| crystal | system | theory | remark | ΔE$_{B}$(O 1s, initial state) with respect to the pristine-film O average [eV] | change in the atom's initial-state O 1s binding energy on introducing the defect [eV] |
|---|---|---|---|---|---|
| amorphous form of InGaZnO$_{4}$ | O atom (bonded to 1 In, 1 Ga and 1 Zn; 3.19 Å from the defect) at interstitial H (charge -1; as H on metal; nearest metals Zn at 1.6 Å, Zn at 1.8 Å, Ga at 2.6 Å, Zn at 2.7 Å and In at 3.2 Å) | DFT (r2SCAN) | not checked against measurements; a learned potential made the glass; usually not the lowest form at this charge; without the cell's charged background, about 0.2 eV higher per unit of positive charge; with the core hole its sign may differ | -0.22 | -0.15 |